Task: estimate the RPBE//r2SCAN+rVV10 result for the reaction Br* + H* → HBr(g) (recombinative desorption) at neighbouring atoms of two dimers in one row (Si-Br and Si-H) on otherwise H-terminated Si(001)-(2×1) (2.36 nm² slab cell) (remark: r2SCAN+rVV10 missed its lab check on barriers).
Answer: activation barrier 2.68 eV, reverse barrier (from the adsorbed products) -0.03 eV and overall barrier (largest rise from any state to a later one, desorption included) 2.79 eV

Q: What does RPBE//r2SCAN+rVV10 give for the reaction O-SiH3* + H → O-SiH2* + H2 (hydrogen abstraction by a radical; following O-H* + SiH3(NiPr2) → O-SiH3* + HNiPr2; the grafted Si is bonded to one O of the surface) on α-cristobalite SiO2(101) surface with 4.9 single silanol groups/nm² (periodic cell with a 1.63 nm² cross section) (remark: not checked against measurements)?
A: The activation barrier (from the adsorbed state) is 0.02 eV, the transition-state energy (relative to the separated reactants) is 0.08 eV, the reverse barrier (from the adsorbed products) is 0.73 eV and the overall barrier (largest rise from any state to a later one, desorption included) is 0.08 eV.